DFT results

| crystal | space group | case | functional | result |
|---|---|---|---|---|
| BaSrMgPd | #160 | (11-20) face, t_film = 6.9 Å | MACE-MPA-0 (machine-learned potential) | surface energy γ 0.44 J m⁻² |
| Zn2SnGeP4 | #82 | Cu(Zn) (site 2 of 2), 25% Cu substitution | HSE06 hybrid DFT | theoretical largest gap near E_F 1.563 eV; theoretical occupied-unoccupied gap 0.000 eV |